DFT results

* tetragonal LaRuGeO (P4/nmm): r2SCAN+rVV10 ρλ along the worst axis 585 ×10⁻¹⁶ Ω m²